First-principles data

Compound & System & Theory & Remark & As 3d5/2 BE (vs. E$_{vac}$ of the adsorbate-free surface, one-point calibration to experiment) [eV] \\
\hline
a-Al$_2$O$_3$ (7.2 F/nm²) & As atom (bonded to 3 H, and to Al of the surface) of intact adsorbed AsH3, coverage 0.90 per nm² & HSE06 ΔSCF on r2SCAN+rVV10 geometries & its lab check passed, but had no case like this; one small patch, and a learned potential made the glass; the surface is metastable, as it has a lower form; its calibration, in a metal, may not carry over & 50.14 \\
bare, unpassivated (110) In$_{0.5}$Ga$_{0.5}$As & surface As atom (bonded to 2 Ga and In, and to O of the adsorbate; 0.5 Å below the adsorbate-free surface's top heavy atom) beside reacted H2O2 (split into OH (on As) and OH (on Ga)), coverage 0.69 per nm² & PBEsol ΔSCF on r2SCAN+rVV10 geometries & its lab check passed, but had no case like this; the alloy is an ordered stand-in; its calibration, in a metal, may not carry over; other products may be lower & 46.65 \\
p(2×2) asymmetric-dimer phase of clean Si$_{0.5}$Ge$_{0.5}$(100) & As atom (in AsH2; bonded to 2 H, and to Si of the surface) of reacted AsH3 (split into AsH2 (on Si) and H (on Si)), coverage 0.82 per nm² & HSE06 ΔSCF on r2SCAN+rVV10 geometries & its lab check passed, but had no case like this; one random arrangement of the alloy; its calibration, in a metal, may not carry over; other products may be lower & 46.24 \\
bare InAs(110) & surface As atom (bonded to 3 In, and to Mo of the adsorbate; 0.4 Å below the adsorbate-free surface's top heavy atom) beside the adsorbed product of the step MoO2Cl2 → MoO2Cl* + Cl*, coverage 0.64 per nm² & r2SCAN ΔSCF on r2SCAN+rVV10 geometries & its lab check passed, but had no case like this; its calibration, in a metal, may not carry over; the product may have lower forms & 45.90 \\
bare GaAs(110) & surface As atom (bonded to 3 Ga, and to Zr of the adsorbate; 0.2 Å below the adsorbate-free surface's top heavy atom) beside intact adsorbed Zr(NMe2)4, coverage 0.74 per nm² & r2SCAN ΔSCF on r2SCAN+rVV10 geometries & its lab check passed, but had no case like this; its calibration, in a metal, may not carry over & 45.30 \\